Calculated properties

Q: What does PET-OMat-S (machine-learned potential) give for TiTaNb2Co4 in Amm2?
A: The formation energy is -0.19 eV/atom.

Task: estimate the vdW-DF result for Zn2Pb2Se3Te in Pm.
Answer: formation energy -0.58 eV/atom